DFT results

Formula	Functional	Remark	Thermochemical threshold energy at 0 K [eV]
the gas-phase dissociative electron attachment e⁻ + BMe2(StBu) → BMe2 + StBu⁻	ωB97M-V//ωB97X-D3(BJ)	not checked against measurements	2.50